Calculated properties

formula & symmetry & method & V/N [A^3/atom] \\
\hline
Ba₃Ag(PF₆)₈ & F222, no. 22 & DFT-r2SCAN & 15.5 \\
CsTiON & Pbca, no. 61 & DFT-r2SCAN & 19.4 \\
Y₂Zr₆P₉ & P3̄1m, no. 162 & DFT-r2SCAN & 20.7 \\
VB₂O₄ & C2/c, no. 15 & r2SCAN+U & 8.0 \\